compound, symmetry, case, theory, electron work function [eV]
AgRuTe4, P2/m, (100) slab, DFT-r2SCAN, 5.08
Rh5Te8, P-3m1, (0001) slab, r²SCAN+rVV10, 4.93